According to r2SCAN+rVV10, a shorted capacitor of tetragonal (P4mm) PbTiO3 (001) between RuO2-ended SrRuO3(001) electrodes (17 cation planes thick, ending in PbO, cubic perovskite SrRuO3 strained to fit the film, abrupt single-domain model, with La in place of all the outermost cations at its top interface, polarized away from the top interface, at the interface that the polarization points away from) (remark: not checked against measurements) has an areal density of contacts from the film's La to the electrode's Ru of 26.6 per nm², a shortest length of contacts from the film's La to the electrode's Ru of 3.43 Å, a mean length of contacts from the film's La to the electrode's Ru of 3.43 Å, an areal density of contacts from the film's La to the electrode's Sr of 6.6 per nm², a shortest length of contacts from the film's La to the electrode's Sr of 4.10 Å and a mean length of contacts from the film's La to the electrode's Sr of 4.10 Å.